Within transition-state theory on HSE06-D3(BJ)//r2SCAN+rVV10 with a ωB97M-V cluster correction, the etch step (*O)SiF3 + F(g) → *O• + SiF4(g) (F• breaking the last Si-O back bond, from the Si side; once the site has reacted with 2 HF) on α-cristobalite SiO2(101) with an F coverage of 4.9 nm⁻² (cell area 1.63 nm²) (remark: r2SCAN+rVV10 missed its lab check on barriers; a barrierless path may exist; semilocal DFT tends to lower or remove radicals' barriers) is found to have a lg(r/s⁻¹) per free surface site at 25 °C, starting from the gas at a pressure of 1 Torr of -3.0, a lg(r/s⁻¹) per free surface site at 250 °C, starting from the gas at a pressure of 1 Torr of 0.0 and a lg(r/s⁻¹) per free surface site at 600 °C, starting from the gas at a pressure of 1 Torr of 1.7.
Within transition-state theory on RPBE//r2SCAN+rVV10, the etch step CF3I(g) → CF3 (on 1 Si) + I (on 1 Si) (CF3I breaking its C-I bond) on bare Si(111)-(2×2) with adatoms and rest atoms (cell area 1.54 nm²) (remark: not checked against measurements) is found to have a lg(r/s⁻¹) per free surface site at 25 °C, starting from the gas at a pressure of 1 Torr of -3.3, a lg(r/s⁻¹) per free surface site at 250 °C, starting from the gas at a pressure of 1 Torr of -1.1, a lg(r/s⁻¹) per free surface site at 600 °C, starting from the gas at a pressure of 1 Torr of 0.3, a common logarithm of the elementary-step rate constant in s⁻¹ at 25 °C, referenced to the adsorbed state of 5.6 and a common logarithm of the elementary-step rate constant in s⁻¹ at 250 °C, referenced to the adsorbed state of 8.7.